First-principles data

Crystal; Symmetry; Functional; Average imaginary part of the interband relative permittivity (800–2500 nm)
Y3ReB7; Cmcm; r2SCAN; 19